Calculated properties

r2SCAN predicts that F migration by the interstitial mechanism in CuAl2 [I4/mcm] (at the highest saddle for diffusion along [001], F next to 4 Al) has a lower vibrational energy ħω of F perpendicular to the migration path (host atoms fixed) of 27 meV and a vibrational quantum of F for the higher of two modes orthogonal to the reaction coordinate (rigid host) of 27 meV.
r2SCAN predicts that F at an interstitial site in orthorhombic TiSi<sub>2</sub> [Cmcm, No. 63] (most stable site, F next to 1 Si and 2 Ti) has a F LVM energy (lowest of 3 modes, fixed host) of 26 meV, a F vibrational energy ħω (middle of three modes, frozen host lattice) of 48 meV and an energy of the highest of the three local vibrational modes of F in a frozen host lattice of 69 meV.
r2SCAN predicts that F migration by the interstitial mechanism in ScAl [Pm-3m] (at the highest saddle for diffusion in three dimensions, F next to 1 Al and 2 Sc) has a lower vibrational energy ħω of F perpendicular to the migration path (host atoms fixed) of 42 meV and a vibrational quantum of F for the higher of two modes orthogonal to the reaction coordinate (rigid host) of 51 meV.
r2SCAN gives F bound to the Ir vacancy in tetragonal IrO<sub>2</sub> [P4<sub>2</sub>/mnm, No. 136] (F next to 2 Ir and 1 O, host O displaced off the lattice sites) a F LVM energy (lowest of 3 modes, fixed host) of 26 meV, a F vibrational energy ħω (middle of three modes, frozen host lattice) of 53 meV and an energy of the highest of the three local vibrational modes of F in a frozen host lattice of 57 meV.
r2SCAN predicts that F bound to the Nb vacancy in tetragonal NbAl<sub>3</sub> [I4/mmm, No. 139] (F next to 2 Al) has a F LVM energy (lowest of 3 modes, fixed host) of 20 meV, a F vibrational energy ħω (middle of three modes, frozen host lattice) of 31 meV and an energy of the highest of the three local vibrational modes of F in a frozen host lattice of 36 meV.
r2SCAN predicts that F at an interstitial site in cubic Al [Fm-3m, No. 225] (most stable site, F next to 4 Al) has a F LVM energy (lowest of 3 modes, fixed host) of 27 meV, a F vibrational energy ħω (middle of three modes, frozen host lattice) of 27 meV and an energy of the highest of the three local vibrational modes of F in a frozen host lattice of 27 meV.
r2SCAN gives F at an interstitial site in cubic HfN [Fm-3m, No. 225] (most stable site, F next to 4 Hf and 4 N) a F LVM energy (lowest of 3 modes, fixed host) of 71 meV, a F vibrational energy ħω (middle of three modes, frozen host lattice) of 71 meV and an energy of the highest of the three local vibrational modes of F in a frozen host lattice of 71 meV.
r2SCAN gives vacancy-trapped fluorine in hexagonal Ti [P6<sub>3</sub>/mmc, No. 194] (F next to 5 Ti) a F LVM energy (lowest of 3 modes, fixed host) of 31 meV, a F vibrational energy ħω (middle of three modes, frozen host lattice) of 42 meV and an energy of the highest of the three local vibrational modes of F in a frozen host lattice of 45 meV.